{"formula": "In₂(TeO₃)₃", "sg": "P6₃/m, hexagonal", "xc": "HSE", "net moment [μB/atom]": 0.00}
{"formula": "Y₁₁ThTa₃TcO₂₈", "sg": "P2, monoclinic", "xc": "PBE0", "remark": "the magnetic order is undecided", "net moment [μB/atom]": 0.07}
{"formula": "CoAl7O12", "sg": "R-3", "xc": "r²SCAN", "net moment [μB/atom]": 0.00}
{"formula": "rubidium calcium niobium oxide (RbCa₆Nb₁₆O₃₂)", "sg": "P2, monoclinic", "xc": "r²SCAN", "net moment [μB/atom]": 0.00}
{"formula": "HfIrCuSn intermetallic", "sg": "F4̄3m, cubic", "xc": "r²SCAN", "net moment [μB/atom]": 0.00}
{"formula": "silver copper tin telluride (AgCuSnTe₃)", "sg": "P2₁/m, monoclinic", "xc": "r2SCAN+rVV10", "net moment [μB/atom]": 0.00}
{"formula": "tin selenide (Sn₅Se₆)", "sg": "C2/m, monoclinic", "xc": "r2SCAN+rVV10", "net moment [μB/atom]": 0.00}
{"formula": "2H-VS2", "sg": "P63/mmc", "xc": "r2SCAN+rVV10", "net moment [μB/atom]": 0.00}
{"formula": "GdLu2Al5O12", "sg": "I-42d", "xc": "r2SCAN+rVV10", "remark": "the magnetic order is undecided", "net moment [μB/atom]": 0.35}
{"formula": "ZrGeSi₂Te₆", "sg": "R3, rhombohedral", "xc": "r2SCAN+D4", "net moment [μB/atom]": 0.00}
{"formula": "yttrium hafnium sulfide (Y₂HfS₅)", "sg": "C2/c, monoclinic", "xc": "r²SCAN", "net moment [μB/atom]": 0.00}
{"formula": "Gd3TiO5N", "sg": "Cmc21", "xc": "HSE", "remark": "the magnetic order is undecided", "net moment [μB/atom]": 0.00}
{"formula": "thallium cadmium titanium telluride (Tl₂CdTiTe₄)", "sg": "I4̄2m, tetragonal", "xc": "r2SCAN+rVV10", "net moment [μB/atom]": 0.00}
{"formula": "LiCaV₃MoO₁₂", "sg": "C2/m, monoclinic", "xc": "r2SCAN+rVV10", "net moment [μB/atom]": 0.00}
{"formula": "indium chromium telluride (In₂CrTe₄)", "sg": "C2, monoclinic", "xc": "r²SCAN", "remark": "the magnetic order is undecided", "net moment [μB/atom]": 0.00}
{"formula": "Cs2W2O7", "sg": "P21/c", "xc": "r2SCAN+U+rVV10", "net moment [μB/atom]": 0.00}
{"formula": "scandium indium telluride (Sc₃In₂Te₆)", "sg": "C2/m, monoclinic", "xc": "r2SCAN+rVV10", "net moment [μB/atom]": 0.00}
{"formula": "GdGa₂₃B₈N₃₂", "sg": "P1, triclinic", "xc": "r²SCAN", "remark": "the magnetic order is undecided", "net moment [μB/atom]": 0.11}
{"formula": "orthorhombic perovskite erbium orthoaluminate", "xc": "r2SCAN0", "remark": "4f moments left out", "net moment [μB/atom]": 0.00}
{"formula": "lutetium bismuth sulfide (Lu₃BiS₆)", "sg": "Ia3̄, cubic", "xc": "r²SCAN", "net moment [μB/atom]": 0.00}
{"formula": "CsTa₄WSi₁₀N₂₀", "sg": "Amm2, orthorhombic", "xc": "r²SCAN", "remark": "the magnetic order is undecided", "net moment [μB/atom]": 0.00}
{"formula": "Cd₄PS₂Cl", "sg": "I4̄, tetragonal", "xc": "r2SCAN+rVV10", "net moment [μB/atom]": 0.00}
{"formula": "Ti₄NiBi₂ intermetallic", "sg": "I4/mcm, tetragonal", "xc": "r²SCAN", "net moment [μB/atom]": 0.00}
{"formula": "MnReSbO7", "sg": "P-3", "xc": "r2SCAN+U+rVV10", "net moment [μB/atom]": 0.00}
{"formula": "ordered PtGe₀.₅Si₀.₅", "sg": "Pmc2₁, orthorhombic", "xc": "r²SCAN", "net moment [μB/atom]": 0.00}
{"formula": "dizirconium silicide (Zr₂Si)", "sg": "I4/mcm, tetragonal", "xc": "r2SCAN+rVV10", "net moment [μB/atom]": 0.00}
{"formula": "AgSbTeO6", "sg": "P-31c", "xc": "r²SCAN", "net moment [μB/atom]": 0.00}
{"formula": "barium copper titanium sulfide (BaCu₂TiS₄)", "sg": "Pbcm, orthorhombic", "xc": "r2SCAN+rVV10", "net moment [μB/atom]": 0.00}
{"formula": "BaZr₂GeO", "sg": "P4/nmm, tetragonal", "xc": "r²SCAN", "remark": "the magnetic order is undecided", "net moment [μB/atom]": 0.03}
{"formula": "CaSnTeO₆", "sg": "P312, trigonal", "xc": "r2SCAN+rVV10", "net moment [μB/atom]": 0.00}
{"formula": "PbSiO₄", "sg": "I4₁/amd, tetragonal", "xc": "r²SCAN", "net moment [μB/atom]": 0.00}
{"formula": "titanium tin nitride (Ti₂SnN)", "sg": "P6₃/mmc, hexagonal", "xc": "OFR2", "net moment [μB/atom]": 0.00}